With HSE06-D3(BJ)//r²SCAN+rVV10, we obtain for the etch step (*O)SiF3 + HF(g) → *OH + SiF4(g) (HF breaking the last Si-O back bond, with a neighbouring group of the surface as the proton's relay; once the site has reacted with 2 HF) on a-SiO$_{2}$ slab carrying 1.4 free OH per nm² of surface (at the Si that starts bonded to F at 1.56, F at 1.57, F at 1.58 and O at 1.59 Å, whose 1.59 Å bond breaks, 1.45 nm² cell) (remark: r2SCAN+rVV10 missed its lab check on barriers; a higher saddle may lie on the way; one patch of a glass that a learned potential made; one site of one small amorphous model; the saddle covers only a later part of the step; the saddle covers only part of the step; the surface is metastable, as it has a lower form) a reverse barrier from the adsorbed products of 1.84 eV.